First-principles data

Q: What does r2SCAN+rVV10 give for the ligand transfer O* + PCl3 → O-PCl2* + Cl*, which hands Cl to a top Si atom (originally bonded to 4 O) on amorphous SiO2 with 1.4 free OH per nm² (1.45 nm² cell) (remark: one patch of a glass that a learned potential made; the site is in a strained three-membered ring; the surface is metastable, as it has a lower form)?
A: The qTS(Si) of the reacting atom (Bader) is 3.25 e, the qTS(O) of the reacting atom (Bader) is -1.51 e, the qTS(P) of the reacting atom (Bader) is 1.53 e and the qTS(Cl) of the reacting atom (Bader) is -0.56 e.